orthorhombic EuBi2Nb2O9 (space group #36)
functional: PBE+U
largest local spin magnetic moment μ_spin: 6.670 μ_B

L10 PtZn, +2% biaxial strain parallel to (001), zero out-of-plane strain
functional: DFT-LDA
lowest ω_opt(Γ) (< 0 if imaginary): 151.3 1/cm

orthorhombic Rb2NiTe2 (space group #71)
functional: RPBE
remark: doubtful: it includes the strain energy of another functional's geometry
ΔHf: -0.64 eV/atom

trigonal ordered ZnSe0.5S0.5 (space group #156), ε_[11-20] = +2%, uniaxial
functional: r2SCAN+D3(BJ)-ATM
V/N: 21.1 Å^3/atom

monoclinic HgIn2As2Br2 (space group #5)
functional: DFT (PBE)
V/N: 35.3 Å^3/atom

trigonal Ta2NbC3 (space group #143)
functional: SevenNet-l3i5 (machine-learned potential)
V/N: 12.1 Å^3/atom

YTaAg3Ga3 (space group P-4m2), +0.5% biaxial strain in the (110) plane
functional: PET-OMAD-S (machine-learned potential)
V/N: 17.9 Å^3/atom

rhombohedral GeScInS4 (space group #160)
functional: HSEsol
calculated bandgap energy: 0.74 eV

orthorhombic RbBaCrO3 (space group #64)
functional: r2SCAN meta-GGA
largest local spin magnetic moment μ_spin: 2.830 μ_B

ZrPtNi2Si4 (space group Pm), at 16 GPa
functional: r2SCAN meta-GGA
electronic DOS in a window of about ±0.2 eV centered on the Fermi energy: 0.248 states/eV per atom

cubic AgCu2Al (space group #216)
functional: rev-vdW-DF2
ΔHf: -0.06 eV/atom

orthorhombic ordered In0.75Ga0.25 (space group #65), under an applied pressure of 4 GPa
functional: DFT (PBE)
remark: doubtful
⟨vF⟩: 10.75 10⁵ m/s